DFT results

SrAtF (#129); r2SCAN+rVV10; nearest neighbours (Sr–F) 2.50 Å; nearest neighbours (Sr–At) 3.49 Å
LaCuO3 (#14); r2SCAN meta-GGA; nearest neighbours (Cu–O) 1.81 Å; nearest neighbours (La–O) 2.37 Å
C12H16N2O3 (#2); r2SCAN+rVV10; nearest neighbours (H–N) 1.01 Å; nearest neighbours (C–H) 1.08 Å; nearest neighbours (C–O) 1.24 Å; nearest neighbours (C–N) 1.34 Å; nearest neighbours (C–C) 1.39 Å; nearest neighbours (O–N) 1.41 Å
La3Ag (#44); r2SCAN meta-GGA; nearest neighbours (La–Ag) 3.19 Å
Ba5Ge2Br2 (#64); r2SCAN+rVV10; nearest neighbours (Ba–Ge) 3.25 Å; nearest neighbours (Ba–Br) 3.32 Å
CuMg(SO4)2 (P21/c); r2SCAN+U; nearest neighbours (S–O) 1.46 Å; nearest neighbours (Cu–O) 1.91 Å; nearest neighbours (Mg–O) 2.01 Å
Ni2ZnAl (#123); r2SCAN meta-GGA; nearest neighbours (Ni–Al) 2.46 Å; nearest neighbours (Ni–Zn) 2.49 Å
KNiFe2Cl8 (C2/m); r2SCAN+U+rVV10; nearest neighbours (Fe–Cl) 2.22 Å; nearest neighbours (Ni–Cl) 2.37 Å; nearest neighbours (K–Cl) 3.15 Å